Calculated properties

| crystal | system | theory | remark | smallest bond length d(Zn–O) [Å] | distance from Zn to its farthest bonded O neighbor [Å] |
|---|---|---|---|---|---|
| hydroxylated wurtzite ZnO(0001), with 5.6 bridging OH per nm² | surface Zn atom (bonded to 4 O; 1.4 Å below the adsorbate-free surface's top heavy atom; one of 3 alike) beside intact adsorbed SiMe2(NMe2)2, coverage 0.92 per nm² | r2SCAN+rVV10 | the slab has an unscreened polarization field; a bond of the surface opens | 1.96 | 2.02 |